First-principles data

Tl2Pt3S4 (P4_2/m); r2SCAN+rVV10; volume per atom 21.9 A^3/atom
Co2O3 (R-3c), element: Co; PBEsol+U+V; mean U_LR 8.66 eV; mean extended Hubbard parameter V for metal–ligand pairs (linear response) 1.21 eV; PBEsol+U+V d-orbital weight at the VBM 10 %
K2CuMnF6 (P4/mmm); r2SCAN+U; volume per atom 13.7 A^3/atom
NaGeOsO6 (P312); r2SCAN meta-GGA; density 5.62 g/cm³; energy relative to competing phases 106 meV per atom; atomization energy per atom 4.75 eV/atom
KAuS2 (P4/mbm); r2SCAN meta-GGA; formation enthalpy -0.70 eV/atom
Ba2RuO5 (P4/mmm); r2SCAN meta-GGA; formation enthalpy -2.10 eV/atom
LaBiS3 (Pnma); r2SCAN meta-GGA; magnetic moment 0.00 Bohr magnetons per atom
LiBaInSb2 (P3m1), spin polarization neglected; r2SCAN meta-GGA; formation enthalpy -0.81 eV/atom